Calculated properties

Compound  Space group  System  Method  Remark  Result
monoclinic HfO2  P21/c  Ba on Hf's site next to Ti on Hf's site, charge -3, spin 1/2, about C1 symmetry, nucleus: Hf with 7 O at 2.01 to 2.26 Å, 3.84 Å from the atom with the most spin  r2SCAN on HSE06 geometries  hardly checked against measurements for such a metal; the isotropic part lacks core polarization  isotropic hyperfine coupling constant of ¹⁷⁷Hf 10.2 MHz; ¹⁷⁷Hf anisotropic hyperfine parameter b (A∥ = a + 2b) 0.38 MHz
wurtzite AlN  P63mc  Hf on Al's site next to Li on Al's site, charge 0, spin 1/2, about C1 symmetry, nucleus: Al with 4 N at 1.87 to 1.89 Å, 1.89 Å from the atom with the most spin, the lower in isotropic coupling's size of 2 such  PBEsol on HSE06 geometries  the isotropic part lacks core polarization  ²⁷Al Fermi contact coupling A_iso -21.5 MHz; ²⁷Al anisotropic hyperfine constant b (A∥ = a + 2b) 0.86 MHz
substitutional Cd on the W site in freestanding 2H-WS2 monolayer  -  -  r2SCAN+rVV10  a lower bound, as the guest's own compounds aren't counted; not checked against measurements  W-rich formation energy for charge state q = 0, with cadmium supplied from its hcp metal 5.69 eV; S-rich formation energy for charge state q = 0, with cadmium supplied from its hcp metal 3.14 eV
amorphous ZrSiO4 network  -  one triplet O2 molecule, at one cell's bottleneck, in a ring of 3 Zr, 2 Si and 5 O atoms, centred 1.95 Å from the nearest atom of the undisturbed glass, closest contact O to O 2.35 Å, at the transition state  r2SCAN+rVV10  a learned potential made the glass; bonds of the glass change; the search can miss sites where the gas takes an electron or reacts  sum of the net Bader charges of the molecule's atoms -0.13 e; molecular spin moment ratio μ_mol/μ_free 0.93; molecular bond length 1.233 Å; maximum host-atom displacement 0.47 Å; glass deformation energy E_def 0.72 eV
α-aluminum oxide  -  complex of Mg replacing Al and Mg replacing Al (Mg_{Al}–Mg_{Al}), lowest-energy configuration for each charge state  DD-r2SCAN  the spin is unsure; not checked against measurements  relaxation volume in charge state +1 with the Fermi level at the valence band maximum 11.7 Å^3; defect relaxation volume in charge state +1 at EF = E_CBM 19.8 Å^3
SH/H-terminated Ge(100)-(2×1) (one of each per dimer, all SH on the same side of the dimer row)  -  band of the Hf-S stretch of S bonded to Ge and Hf (mixed with the Ge-S stretch of S bonded to Ge and Hf; one mode per cell) at the reacting site after the step S-H* + HfCl4 → S-HfCl3* + HCl, in-plane cell area of 1.3 nm²  r2SCAN+rVV10  the product may have lower forms  d_avg of the bonds involved in the stretching mode 2.414 Å; axial component of the bond's Cartesian interatomic force constant 9.9 eV/Å²; fraction of the band's vibrational character from the assigned motion 55 %
H loss from CH2OH* to give HCHO* and H* on the N-terminated (10-11) facet of epsilon-TaN  -  -  rev-vdW-DF2  this method missed its lab check  activation barrier relative to the adsorbed reactant 0.36 eV
Zn7MgSe8  F-43m  Nb replacing Zn (Nb_{Zn}), chemically ordered alloy, 4b site, 4 Se neighbors, mean bond length 2.47 Å  DD-RSH-CAM  a charge may not be stable  max. stable charge state q 3 e
indium zinc oxide (amorphous, 2 In per 1 Zn)  -  Zn atom (bonded to 4 O; 2.46 Å from the defect) at interstitial H (charge +1; as a hydroxyl; nearest metals Zn at 2.4 Å, Zn at 2.5 Å, Zn at 2.5 Å, In at 2.8 Å and Zn at 2.9 Å)  r2SCAN meta-GGA  such values missed their lab check; a learned potential made the glass; the sign means little, as η is near 1  ⁶⁷Zn C_Q -13.8 MHz; EFG tensor asymmetry 1
divanadium nitride  P-31m  Y diffusion by exchange with a vacancy, V-site substitutional–vacancy pair, vacancy also on the V site  RPBE on r2SCAN geometries  not checked against measurements  solute–vacancy binding energy (positive = attractive) 0.98 eV
gallium zinc oxide (amorphous, 2 Ga per 1 Zn)  -  O atom (of a hydroxyl; neighbours Ga at 1.88 Å (which has 5 O), Zn at 1.90 Å (4 O); H at 0.989 Å; 0.99 Å from the defect) at interstitial H (charge +1; as a hydroxyl; nearest metals Ga at 2.4 Å, Zn at 2.5 Å, Zn at 2.6 Å, Ga at 2.7 Å and Ga at 3.0 Å)  r2SCAN meta-GGA  not checked against measurements; a learned potential made the glass; includes a lasting rearrangement of the glass; without the cell's charged background, about 0.2 eV higher per unit of positive charge; with the core hole its sign may differ  O 1s BE shift (initial state only) vs. mean O BE of the defect-free film -0.17 eV; change in the atom's initial-state O 1s binding energy on introducing the defect 0.40 eV
solution-phase reaction HF + Al(OH)2(OAlCl2(H2O))(H2O) → AlFCl2(H2O) + Al(OH)3(H2O) (H2O solvent)  -  1 M undissociated species in pure water, implicit solvent only  ωB97M-V/SMD//B3LYP-D4  checked against only a few measurements; the continuum hydrates HF too weakly  Gibbs free energy change for the reaction at 25 °C -13.4 kJ mol⁻¹; reaction energy (electronic, no ZPE or thermal corrections) 4.3 kJ mol⁻¹
gaseous Ni(CH3N(CH3)NH)Cl  -  -  ωB97M-V//ωB97X-D3(BJ)  a ground state's spin is unsure  spin multiplicity M of the ground electronic state 3
Al3InAs4  P-43m  Pd in an interstitial position (Pd_{i}), ordered alloy  r2SCAN meta-GGA  the spin is unsure; a lower state may be missing  number of unpaired electrons in the +1 charge state 1; number of unpaired electrons in the 0 charge state 0.0; local magnetic moment on the Pd atom in charge state +1, within its PAW sphere 0.33 μ_B
Rh(CH2CHCHCH2)* + O* → Rh* + CH2CHCH(CH2)O* on Rh(100)  -  -  harmonic transition-state theory on r2SCAN+rVV10//rev-vdW-DF2  the same calculation in rev-vdW-DF2 missed its lab check on barriers; an earlier saddle may be higher  log10 of the forward rate constant in site⁻¹ s⁻¹ at 200 °C and unit coverages -7.9; log10 of the forward rate constant in site⁻¹ s⁻¹ at 300 °C and unit coverages -4.4; log10 of the forward rate constant in site⁻¹ s⁻¹ at 400 °C and unit coverages -2.0; log₁₀(k_−1/s⁻¹), reverse step, per site with θ = 1 for each reacting adsorbate, T = 300 °C 3.5
reaction WO2Cl2(g) + 1/2 CH3OH(g) → W(s) + 1/2 CO(g) + O2(g) + 2 HCl(g)  -  -  r2SCAN+rVV10//rev-vdW-DF2  this method missed its lab check, putting depositions too far uphill  electronic energy change of the reaction, ΔE 6.42 eV; ΔG_rxn (200 °C, each gas at 1 bar) 4.96 eV; ΔG_rxn (300 °C, each gas at 1 bar) 4.70 eV; ΔG_rxn (400 °C, each gas at 1 bar) 4.44 eV
tetragonal SrTiO3(001) with TiO2 termination, initially bare, after exchange of 2.5 O/nm², each for 2 Br  -  surface area of 1.21 nm² per cell  r2SCAN+rVV10  a rebuilt layer, which a real surface needn't reach; from a provisional projection  Br-Ti ICOHP (avg.), added Br attached to 2 Ti -2.42 eV; mean BO(Br–Ti) by ICOBI, added Br bonded to 2 Ti 0.47
Ir(111), with a quarter layer of O in fcc hollows (2×2)  -  band of the C-C stretch of CH bonded to two C and Ir (mixed with the bend of CH bonded to two C and Ir; the higher in wavenumber of 2 such; one mode per cell) at the reacting site after the step RuCp2 → Ru(C5H5)* + C5H5*, in-plane cell area of 1.0 nm²  r2SCAN+rVV10  not checked against measurements; the product may have lower forms  infrared intensity per cell for polarization perpendicular to the surface 0.0 km/mol
α-cristobalite SiO2(101) surface with 4.9 single silanols/nm²  -  etch step (*O)3SiF + HF(g) + H2O(g) → (*O)2SiF2 + *OH + H2O(g) (HF breaking the Si-O back bond, with H2O as the proton's relay; biaxially strained by +2%), simulation cell of 1.70 nm²  RPBE//r2SCAN+rVV10  r2SCAN+rVV10 missed its lab check on barriers; a higher saddle may lie on the way; a lower path may exist  forward barrier from the adsorbed state 1.49 eV; E(TS) − E(separated reactants) 0.73 eV; backward activation energy Ea,b (adsorbed products as reference) 0.59 eV
zinc-blende InP  F-43m  Sn on In's site next to a vacancy of P, charge +1, spin 1/2, about Cs symmetry, nucleus: P with 3 In at 2.57 Å and 1 Sn at 2.61 Å, 4.83 Å from the atom with the most spin  r2SCAN on HSE06 geometries  this charge is never the stable one  site spin magnetisation (Voronoi-cell integration) 0.030 electrons
Al(CH3)3* → Al(CH3)2* + CH3* step on Al-terminated D0₂₃ ZrAl3(110)  -  -  r2SCAN+rVV10//rev-vdW-DF2  this method puts whole depositions too far uphill  ΔE_rxn (species adsorbed separately) 0.13 eV
amorphous In-Ga-Zn oxide (In:Ga:Zn = 1:4:1)  -  O atom (bonded to 2 Ga and 1 Zn at 1.82 to 2.00 Å), defect-free, quenched sample 5  r2SCAN meta-GGA  such values missed their lab check; a learned potential made the glass  ¹⁷O quadrupolar coupling constant C_Q 5.83 MHz; EFG tensor asymmetry 0.52
the gas-phase abstraction SiCl(CH3)3 + O → SiCl(CH2)(CH3)2 + OH  -  -  PBE0-D3(BJ)//ωB97X-D3(BJ)  -  298 K reaction enthalpy -9.4 kJ mol⁻¹
Ti substituting for Si at the Σ5 (210)[001] symmetric tilt grain boundary in fluorite NiSi2  -  areal solute density 1/1.30 nm⁻²  DFT (PBEsol)  not checked against measurements; the solute relaxes over 1 Å off that site  segregation energy at the most stable site, relative to a substitutional site in bulk NiSi2 (negative = favorable segregation) -0.81 eV
silicon  -  complex of Na in an interstitial position and a substitutional Pt impurity (Na_{i}–Pt_{Si}), lowest-energy configuration for each charge state  HSE06 hybrid DFT  the spin is unsure  charge-state transition level (0/−) referenced to the VBM 0.89 eV; d(ET − EV)/dp, 0/-1 level -3 meV/GPa; ∂(E_CBM − ε(0/-1))/∂P -14 meV/GPa
Si3Ge (P-4m2) with Bi on 1.56% of the Ge sites (1.9×10²⁰ cm⁻³)  -  ordered alloy, periodic array of neutral dopants, at the undoped r2SCAN lattice, no spin-orbit coupling  LAK on r2SCAN geometries  the same calculation in HSE06 missed its lab check  optical effective mass for the same electron doping modeled by a rigid Fermi-level shift in the undoped host 0.443 mₑ; unscreened plasma frequency ħω_p (rigid-band model of the undoped host, same electron density) 0.766 eV
HZO  Pc  complex of an O vacancy defect and La replacing Hf (Vac_{O}–La_{Hf}), polar orthorhombic phase, Hf and Zr in alternate (001) planes, charge +2, spin 1/2, on the O site with 2 Hf and 1 Zr at a mean 2.11 Å, about C1 symmetry, nucleus: Hf with 7 O at 2.01 to 2.24 Å, 2.2 Å from the atom with the most spin  PBEsol on HSE06 geometries  the defect's images may have set the spin's place  site spin magnetisation (Voronoi-cell integration) -0.010 electrons
cubic yttria  -  Al replacing Y (Al_{Y}), charge +2, C2 symmetry, local vibrational mode: the highest of 2, mainly a stretch of O-Al  r2SCAN meta-GGA  its lab check passed, but had no case like this; may lie within the host's longitudinal optical band  ¹⁶O → ¹⁸O isotope shift of the harmonic frequency for an O atom 1.82 Å from the defect Al atom -18.2 cm^-1
interstitial H in amorphous In-W oxide (In:W = 14:1)  -  156-atom sample no. 2  HSE06 (relaxed in HSE06) + transition-state theory with r2SCAN prefactors  a learned potential made the glass; the activation energy is too high, to judge by measurements on In-Ga-Zn oxides  base-10 logarithm of the defect diffusivity in cm²/s at 100 °C in the +1 charge state -14.4; base-10 logarithm of the defect diffusivity in cm²/s at 200 °C in the +1 charge state -11.6; base-10 logarithm of the defect diffusivity in cm²/s at 300 °C in the +1 charge state -9.8; base-10 logarithm of the defect diffusivity in cm²/s at 400 °C in the +1 charge state -8.5
MgO  Fm-3m  Fe on Mg's site, net spin 4 μB at charge +2 and 5 μB at charge +1  HSE06 hybrid DFT  such values missed their lab check  accepting-mode phonon energy ħΩ for charge state +2, along the +2/+1 configuration coordinate 57 meV; structural relaxation energy of the q = +1 state from the atomic positions of the q = +2 state 1.49 eV; HR factor, q = +1, starting at the q = +2 geometry 23; accepting-mode phonon energy ħΩ for charge state +1, along the +2/+1 configuration coordinate 59 meV; photoluminescence linewidth at 0 K for recombination of a conduction-band electron with the defect in charge state +2 0.80 eV
the first transition state in the aqueous cleavage of the Si-O bond of Si(CH3)(OH)2-OH (a cluster model of a low-k organosilicate) by OH⁻  -  3 further explicit waters, etchant at 1 mol/L, associative path; at this point: Si-O forms  ωB97M-V/SMD//B3LYP-D4  -  Wiberg bond index (WBI) for the Si-O bond to the departing group 0.71; IAO partial charge of the central Si 1.80 e; IAO atomic charge on the departing O atom -0.93 e; Wiberg bond order of the Si–O bond being formed 0.20
gaseous SnBr3  -  name: tin tribromide  G0W0@ωB97X-D3(BJ)//ωB97X-D3(BJ)  not checked against measurements  vertical ionization energy from occupied level 7 (counted from the HOMO, degenerate levels as one) 12.6 eV; vertical ionization energy from occupied level 8 (counted from the HOMO, degenerate levels as one) 12.9 eV; vertical ionization energy from occupied level 9 (counted from the HOMO, degenerate levels as one) 16.0 eV; vertical ionization energy from occupied level 10 (counted from the HOMO, degenerate levels as one) 16.5 eV; vertical ionization energy from occupied level 11 (counted from the HOMO, degenerate levels as one) 24.1 eV; vertical ionization energy from occupied level 12 (counted from the HOMO, degenerate levels as one) 24.5 eV